Calculated properties

DFT-r2SCAN run on TiV₅Ga₂ in R3m, #160 finished: highest magnetic moment on any atom = 1.97 Bohr magnetons, magnetic polarization J = 0.09 T, Fermi-level spin polarization magnitude = 59 %
DFT-r2SCAN run on Ti₅Cr₂C₇ in P1̄, #2 finished: highest magnetic moment on any atom = 1.65 Bohr magnetons, magnetic polarization J = 0.00 T, Fermi-level spin polarization magnitude = 0.00 %, energy gain of the FM state over the most stable alternative spin configuration = -37 meV per magnetic atom
r2SCAN+U run on double perovskite La₂CoIrO₆ finished: highest magnetic moment on any atom = 2.60 Bohr magnetons, magnetic polarization J = 0.37 T, energy gain of the FM state over the most stable alternative spin configuration = 6 meV per magnetic atom
DFT-r2SCAN run on Ca₃CTe in C2/m, #12 (remark: the magnetic order is undecided) finished: highest magnetic moment on any atom = 0.03 Bohr magnetons, magnetic polarization J = 0.01 T, Fermi-level spin polarization magnitude = 10 %
r2SCAN+rVV10 run on Ni₂Sb₂Se₅ in C2/m, #12 finished: highest magnetic moment on any atom = 1.28 Bohr magnetons, magnetic polarization J = 0.00 T
r2SCAN+rVV10 run on Ti₄Te₅ in C2/c, #15 (remark: the magnetic order is undecided) finished: highest magnetic moment on any atom = 1.19 Bohr magnetons, magnetic polarization J = 0.12 T, Fermi-level spin polarization magnitude = 25 %, energy gain of the FM state over the most stable alternative spin configuration = -5 meV per magnetic atom
r2SCAN+rVV10 run on Y2VTe5 in C2 (remark: the magnetic order is undecided) finished: highest magnetic moment on any atom = 2.53 Bohr magnetons, magnetic polarization J = 0.14 T
DFT-r2SCAN run on SrFe4Sb12 in Im-3 finished: highest magnetic moment on any atom = 1.46 Bohr magnetons, magnetic polarization J = 0.00 T, Fermi-level spin polarization magnitude = 0.00 %, energy gain of the FM state over the most stable alternative spin configuration = -45 meV per magnetic atom